First-principles data

At the HSE06@PBE level, a neutral Hg antisite on the Pd site (Hg_{Pd}) in Cs₂PdHgI₆ (I4/mmm) (40-atom cell) shows a calculated widest gap near the Fermi level of 1.028 eV and a calculated gap between filled and empty levels of 1.028 eV.
According to GGA-PBEsol, Zn substituting for Li in Na2LiSbO4 (P-6m2) (under -1% of biaxial strain in the (0001) plane (on the ordered crystal's own axes), 1 in 4) has a calculated widest gap near the Fermi level of 0.237 eV and a calculated gap between filled and empty levels of 0.000 eV.
According to DFT-LDA, As at the S position (As_{S}) in NaLi₂PS₄ (I4̄) (1 in 16) has a calculated widest gap near the Fermi level of 1.026 eV and a calculated gap between filled and empty levels of 0.213 eV.
According to GGA-PBEsol, Sr at the Y position (Sr_{Y}) (site 1 of 2) in Y₂Sc₂AlN₅ (R3m) (1 in 6) has a calculated widest gap near the Fermi level of 0.205 eV and a calculated gap between filled and empty levels of 0.000 eV.
At the LAK level, a neutral O interstitial defect (Oᵢ) in In₂GaPAs₂ (P4̄m2) (24-atom cell) shows a calculated widest gap near the Fermi level of 1.142 eV and a calculated gap between filled and empty levels of 1.142 eV.
At the GGA-PBEsol level, Mg₄ZnO₅ (R3̄m) shows a calculated widest gap near the Fermi level of 3.372 eV and a calculated gap between filled and empty levels of 3.372 eV.
According to HSE, Cd₂HgS₂Se (P3m1) has a calculated widest gap near the Fermi level of 1.055 eV and a calculated gap between filled and empty levels of 1.055 eV.
At the GGA-PBE level, a neutral N vacancy (next to 3 Si) in GeSi5N8 (I-4) (28-atom cell) shows a calculated widest gap near the Fermi level of 1.152 eV and a calculated gap between filled and empty levels of 0.072 eV.
At the r2SCAN0 level, Sn substituting for As (6-fold site) in As2S3 (C2/m) (1 in 12) shows a calculated widest gap near the Fermi level of 1.064 eV and a calculated gap between filled and empty levels of 0.000 eV. Measurements on undoped As2S3 (amorphous) find an optical gap of 2.4 eV (optical absorption and photoconductivity).
At the PBE0 level, Ce at the Si position (Ce_{Si}) (site 5 of 5) in HfSi₅N₈ (Pm) (1 in 15) shows a calculated widest gap near the Fermi level of 3.905 eV and a calculated gap between filled and empty levels of 3.905 eV.
At the GGA-PBE level, a neutral F self-interstitial (Fᵢ) in titanium nitride fluoride (I4₁md) (30-atom cell) shows a calculated widest gap near the Fermi level of 1.783 eV and a calculated gap between filled and empty levels of 0.000 eV.
At the r²SCAN level, Zn at the Al position (Zn_{Al}) (site 3 of 5) in GaAl₅P₃As₃ (P3m1) (1 in 20) (remark: doubtful: the moment doesn't fit the electron count, so bands are partly filled on this k-mesh) shows a calculated widest gap near the Fermi level of 1.350 eV and a calculated gap between filled and empty levels of 0.000 eV.
At the r²SCAN level, F at the O position (F_{O}) in argutite (germanium(IV) oxide) (1 in 16) shows a calculated widest gap near the Fermi level of 1.853 eV and a calculated gap between filled and empty levels of 0.000 eV. In experiments on undoped GeO2 (rutile, P42/mnm), the optical gap is 5.35 eV (direct-allowed transition).
According to GGA-PBEsol, Cs2ClBr (P4/mmm) has a calculated widest gap near the Fermi level of 4.664 eV and a calculated gap between filled and empty levels of 4.664 eV.
According to PBE0+D3(BJ), Ga substituting for Al (site 2 of 3) in Na7Al3O8 (P-1) (1 in 6) has a calculated widest gap near the Fermi level of 5.167 eV and a calculated gap between filled and empty levels of 5.167 eV.
According to PBE0@PBE, MgZnSSe (Pmm2) has a calculated widest gap near the Fermi level of 3.667 eV and a calculated gap between filled and empty levels of 3.667 eV.